First-principles data

crystal  symmetry  case  functional  remark  formation energy per kink [meV]  estimated mean kink–kink distance for noninteracting thermal kinks at T = 25 °C [nm]  estimated mean kink–kink distance for noninteracting thermal kinks at T = 200 °C [nm]  estimated mean kink–kink distance for noninteracting thermal kinks at T = 400 °C [nm]
Rh  Fm-3m, cubic  step-edge kink (close-packed B step with triangular microfacets) on the (111) facet, non-reconstructed (17 19 9) vicinal model, 12.0 Å between kinks, 7.7 Å terraces  RPBE on rescaled PBEsol geometries  the same calculation in r2SCAN+rVV10 missed its lab check  234  1200  42  7.9
Ir  Fm-3m, cubic  step-edge kink (close-packed B step with triangular microfacets) on the (111) facet, non-reconstructed (17 19 9) vicinal model, 12.2 Å between kinks, 7.8 Å terraces  DFT-PBEsol  the same calculation in r2SCAN+rVV10 missed its lab check; not converged with the slab's thickness or the k-mesh  366  210000  1100  75